Q: What does r2SCAN with HSE06 band edges give for Y-site Bi (BiY) in trigonal yttrium oxide fluoride?
A: The zero-phonon transition energy for electron capture by the q = +1 defect is 5.31 eV, the structural relaxation energy after a defect of charge +1 captures an electron is 1.04 eV, the avg. phonon energy (e⁻ capture at q = +1) is 64 meV, the lower limit of the Huang-Rhys parameter for electron capture at q = +1 is 16.4, the configuration-coordinate crossing-point barrier for electron capture by the +1 charge state is 4.34 eV and the full width at half maximum of the emission band at 300 K for electron capture at charge +1 is 0.66 eV.

Task: estimate the r2SCAN+rVV10 with HSE06 band edges + a polaron self-interaction correction result for a potassium atom occupying a zinc lattice site in tetragonal MgZnSe2 in P-4m2, No. 115 (ordered alloy) (remark: this method missed its lab check on levels).
Answer: zero-phonon transition energy for electron capture by the q = 0 defect 2.02 eV, structural relaxation energy after a defect of charge 0 captures an electron 0.39 eV, avg. phonon energy (e⁻ capture at q = 0) 28 meV, lower limit of the Huang-Rhys parameter for electron capture at q = 0 14.3, configuration-coordinate crossing-point barrier for electron capture by the 0 charge state 1.67 eV and full width at half maximum of the emission band at 300 K for electron capture at charge 0 0.35 eV

Task: estimate the HSE06 hybrid DFT result for Zn-site Sc (ScZn) in zinc telluride (remark: this method missed its lab check on levels).
Answer: E_ZPL (hole capture, initial charge 0) 1.72 eV, reorganisation energy λ for hole capture by a centre of charge 0 0.16 eV, mean phonon energy ħω for hole capture at q = 0 21 meV, lower bound on the Huang–Rhys factor S for hole capture in charge state 0 7.9, classical activation energy for non-radiative capture of a hole by the defect with charge 0 3.70 eV and vertical emission energy for radiative hole capture by the 0 state 1.55 eV

Task: estimate the DD-RSH-CAM result for Mo-site vanadium in 2H-molybdenum(IV) telluride (remark: this method missed its lab check on levels).
Answer: zero-phonon transition energy for electron capture by the q = 0 defect 0.84 eV, structural relaxation energy after a defect of charge 0 captures an electron 0.03 eV, emission peak energy for radiative electron capture in charge state 0 0.81 eV and full width at half maximum of the emission band at 300 K for electron capture at charge 0 0.10 eV

Q: What does r2SCAN with HSE06 band edges give for Pd on Zn's site in Zn4SeS3 in P-43m (an ordered alloy)?
A: The E_ZPL (hole capture, initial charge -1) is 1.59 eV, the reorganisation energy λ for hole capture by a centre of charge -1 is 0.27 eV, the mean phonon energy ħω for hole capture at q = -1 is 28 meV, the lower bound on the Huang–Rhys factor S for hole capture in charge state -1 is 9.6, the classical activation energy for non-radiative capture of a hole by the defect with charge -1 is 1.63 eV and the FWHM at 300 K of the luminescence from hole capture by a centre of charge -1 is 0.29 eV.

Task: estimate the r2SCAN with HSE06 band edges result for Pt on In's site in InAl3As4 in P-43m (an ordered alloy).
Answer: E_ZPL (hole capture, initial charge -1) 1.19 eV, reorganisation energy λ for hole capture by a centre of charge -1 0.21 eV, mean phonon energy ħω for hole capture at q = -1 25 meV, lower bound on the Huang–Rhys factor S for hole capture in charge state -1 8.4, classical activation energy for non-radiative capture of a hole by the defect with charge -1 1.15 eV and FWHM at 300 K of the luminescence from hole capture by a centre of charge -1 0.25 eV

Task: estimate the DD-RSH-CAM result for Al-site Ir (IrAl) in tetragonal ordered In₀.₅Al₀.₅P in P4̄m2, No. 115 (remark: a lower state may be missing).
Answer: E_ZPL (hole capture, initial charge -1) 1.32 eV, reorganisation energy λ for hole capture by a centre of charge -1 0.20 eV, mean phonon energy ħω for hole capture at q = -1 37 meV, lower bound on the Huang–Rhys factor S for hole capture in charge state -1 5.5, classical activation energy for non-radiative capture of a hole by the defect with charge -1 1.55 eV and vertical emission energy for radiative hole capture by the -1 state 1.12 eV

Task: estimate the HSE06 hybrid DFT result for Pb-site Cr (CrPb) in galena (lead monosulfide) (remark: this method missed its lab check on levels).
Answer: zero-phonon transition energy for electron capture by the q = +1 defect 0.53 eV, structural relaxation energy after a defect of charge +1 captures an electron 0.63 eV and configuration-coordinate crossing-point barrier for electron capture by the +1 charge state 0.00 eV

Q: What does HSE06 hybrid DFT give for Zn-site Cu (CuZn) in orthorhombic ordered Mg₀.₅Zn₀.₅O in Pmc2₁, No. 26 (ordered alloy) (remark: this method missed its lab check on levels)?
A: The zero-phonon transition energy for electron capture by the q = +1 defect is 3.24 eV, the structural relaxation energy after a defect of charge +1 captures an electron is 0.89 eV, the avg. phonon energy (e⁻ capture at q = +1) is 73 meV, the lower limit of the Huang-Rhys parameter for electron capture at q = +1 is 12.2, the configuration-coordinate crossing-point barrier for electron capture by the +1 charge state is 1.54 eV and the emission peak energy for radiative electron capture in charge state +1 is 2.35 eV.

Q: What does r2SCAN with HSE06 band edges give for interstitial Mn in GaAl3P4 in P-43m (an ordered alloy) (remark: a lower state may be missing)?
A: The E_ZPL (hole capture, initial charge +1) is 1.34 eV, the reorganisation energy λ for hole capture by a centre of charge +1 is 0.15 eV, the mean phonon energy ħω for hole capture at q = +1 is 41 meV, the lower bound on the Huang–Rhys factor S for hole capture in charge state +1 is 3.6, the classical activation energy for non-radiative capture of a hole by the defect with charge +1 is 2.42 eV and the FWHM at 300 K of the luminescence from hole capture by a centre of charge +1 is 0.22 eV.

Q: What does r2SCAN with HSE06 band edges give for Nb-site Re (ReNb) in ferroelectric lithium metaniobate in R3c, No. 161 (remark: a charge may not be stable)?
A: The E_ZPL (hole capture, initial charge +1) is 3.04 eV, the reorganisation energy λ for hole capture by a centre of charge +1 is 0.90 eV, the mean phonon energy ħω for hole capture at q = +1 is 83 meV, the lower bound on the Huang–Rhys factor S for hole capture in charge state +1 is 10.8, the classical activation energy for non-radiative capture of a hole by the defect with charge +1 is 1.28 eV and the FWHM at 300 K of the luminescence from hole capture by a centre of charge +1 is 0.67 eV.

Task: estimate the DD-RSH-CAM result for Si-site C (CSi) in zircon-type ZrSiO₄.
Answer: zero-phonon transition energy for electron capture by the q = +1 defect 5.16 eV, structural relaxation energy after a defect of charge +1 captures an electron 1.44 eV, avg. phonon energy (e⁻ capture at q = +1) 65 meV, lower limit of the Huang-Rhys parameter for electron capture at q = +1 22.2, configuration-coordinate crossing-point barrier for electron capture by the +1 charge state 2.41 eV and emission peak energy for radiative electron capture in charge state +1 3.72 eV

Q: What does HSE06 hybrid DFT give for Ge-site Na (NaGe) in tetragonal ordered Ge₀.₂₅Si₀.₇₅ in P4̄m2, No. 115 (ordered alloy) (remark: this method missed its lab check on levels)?
A: The zero-phonon transition energy for electron capture by the q = +1 defect is 0.71 eV, the structural relaxation energy after a defect of charge +1 captures an electron is 0.17 eV, the avg. phonon energy (e⁻ capture at q = +1) is 23 meV, the lower limit of the Huang-Rhys parameter for electron capture at q = +1 is 7.3, the configuration-coordinate crossing-point barrier for electron capture by the +1 charge state is 0.43 eV and the emission peak energy for radiative electron capture in charge state +1 is 0.54 eV.

Task: estimate the HSE06 hybrid DFT result for an Au interstitial defect (Auᵢ) in cubic ordered In₀.₂₅Al₀.₇₅P in P4̄3m, No. 215 (ordered alloy) (remark: a lower state may be missing; this method missed its lab check on levels).
Answer: E_ZPL (hole capture, initial charge 0) 1.79 eV, reorganisation energy λ for hole capture by a centre of charge 0 0.46 eV, mean phonon energy ħω for hole capture at q = 0 28 meV, lower bound on the Huang–Rhys factor S for hole capture in charge state 0 16.5, classical activation energy for non-radiative capture of a hole by the defect with charge 0 0.97 eV and vertical emission energy for radiative hole capture by the 0 state 1.33 eV

Task: estimate the HSE06 hybrid DFT result for P-site Br (BrP) in zinc-blende boron monophosphide.
Answer: zero-phonon transition energy for electron capture by the q = +2 defect 1.03 eV

Q: What does HSE06 hybrid DFT give for Al-site Ti (TiAl) in tetragonal ordered Ga₀.₅Al₀.₅Sb in P4̄m2, No. 115 (ordered alloy) (remark: this method missed its lab check on levels)?
A: The E_ZPL (hole capture, initial charge -1) is 0.73 eV, the reorganisation energy λ for hole capture by a centre of charge -1 is 0.06 eV, the vertical emission energy for radiative hole capture by the -1 state is 0.67 eV and the FWHM at 300 K of the luminescence from hole capture by a centre of charge -1 is 0.13 eV.

Q: What does r2SCAN with HSE06 band edges give for a Pt interstitial defect (Ptᵢ) in B-diniobium pentoxide in C2/c, No. 15 (remark: a lower state may be missing)?
A: The E_ZPL (hole capture, initial charge +2) is 2.34 eV, the reorganisation energy λ for hole capture by a centre of charge +2 is 1.51 eV, the mean phonon energy ħω for hole capture at q = +2 is 37 meV, the lower bound on the Huang–Rhys factor S for hole capture in charge state +2 is 41.2, the classical activation energy for non-radiative capture of a hole by the defect with charge +2 is 0.11 eV and the FWHM at 300 K of the luminescence from hole capture by a centre of charge +2 is 0.71 eV.

Task: estimate the DD-RSH-CAM result for Al-site Ba (BaAl) in zinc-blende aluminum monophosphide (remark: this method missed its lab check on levels).
Answer: E_ZPL (hole capture, initial charge -1) 1.44 eV, reorganisation energy λ for hole capture by a centre of charge -1 0.31 eV, mean phonon energy ħω for hole capture at q = -1 33 meV, lower bound on the Huang–Rhys factor S for hole capture in charge state -1 9.2, classical activation energy for non-radiative capture of a hole by the defect with charge -1 1.04 eV and vertical emission energy for radiative hole capture by the -1 state 1.13 eV

Q: What does r2SCAN+rVV10 with HSE06 band edges give for interstitial Ta in cristobalite-like GeSe2 in I-42d (remark: a lower state may be missing; a charge may not be stable)?
A: The E_ZPL (hole capture, initial charge 0) is 1.19 eV, the reorganisation energy λ for hole capture by a centre of charge 0 is 0.20 eV and the FWHM at 300 K of the luminescence from hole capture by a centre of charge 0 is 0.25 eV.

Q: What does HSE06 hybrid DFT give for W on Ba's site in rhombohedral BaTiO3 in R3m (remark: a charge may not be stable)?
A: The E_ZPL (hole capture, initial charge +3) is 2.98 eV, the reorganisation energy λ for hole capture by a centre of charge +3 is 0.95 eV, the mean phonon energy ħω for hole capture at q = +3 is 73 meV, the lower bound on the Huang–Rhys factor S for hole capture in charge state +3 is 13.0, the classical activation energy for non-radiative capture of a hole by the defect with charge +3 is 1.09 eV and the vertical emission energy for radiative hole capture by the +3 state is 2.03 eV.

Task: estimate the r2SCAN+rVV10 with HSE06 band edges result for Sb-site In (InSb) in orthorhombic diantimony trisulfide (Wyckoff position 4c, coordinated by 5 S at an average distance of 2.70 Å).
Answer: E_ZPL (hole capture, initial charge -2) 1.37 eV, reorganisation energy λ for hole capture by a centre of charge -2 0.41 eV, mean phonon energy ħω for hole capture at q = -2 20 meV, lower bound on the Huang–Rhys factor S for hole capture in charge state -2 20.5, classical activation energy for non-radiative capture of a hole by the defect with charge -2 0.57 eV and FWHM at 300 K of the luminescence from hole capture by a centre of charge -2 0.35 eV

Q: What does HSE06 hybrid DFT give for Re on Al's site in GaAl7N8 in Cm (an ordered alloy, on the 4b site with 4 N neighbours at a mean 1.89 Å)?
A: The zero-phonon transition energy for electron capture by the q = +2 defect is 2.96 eV, the structural relaxation energy after a defect of charge +2 captures an electron is 0.70 eV, the avg. phonon energy (e⁻ capture at q = +2) is 85 meV, the lower limit of the Huang-Rhys parameter for electron capture at q = +2 is 8.2, the configuration-coordinate crossing-point barrier for electron capture by the +2 charge state is 1.83 eV and the emission peak energy for radiative electron capture in charge state +2 is 2.26 eV.

Q: What does DD-RSH-CAM give for Pd on Al's site in Ga3AlP4 in P-43m (an ordered alloy)?
A: The zero-phonon transition energy for electron capture by the q = 0 defect is 1.46 eV, the structural relaxation energy after a defect of charge 0 captures an electron is 0.21 eV, the avg. phonon energy (e⁻ capture at q = 0) is 29 meV, the lower limit of the Huang-Rhys parameter for electron capture at q = 0 is 7.5, the configuration-coordinate crossing-point barrier for electron capture by the 0 charge state is 1.80 eV and the emission peak energy for radiative electron capture in charge state 0 is 1.24 eV.

Task: estimate the DD-RSH-CAM result for a C interstitial defect (Cᵢ) in luzonite Ga₀.₇₅Al₀.₂₅As in P4̄3m, No. 215 (ordered alloy) (remark: a lower state may be missing; this method missed its lab check on levels).
Answer: E_ZPL (hole capture, initial charge -1) 1.09 eV, reorganisation energy λ for hole capture by a centre of charge -1 0.35 eV, mean phonon energy ħω for hole capture at q = -1 38 meV, lower bound on the Huang–Rhys factor S for hole capture in charge state -1 9.4, classical activation energy for non-radiative capture of a hole by the defect with charge -1 0.38 eV and vertical emission energy for radiative hole capture by the -1 state 0.73 eV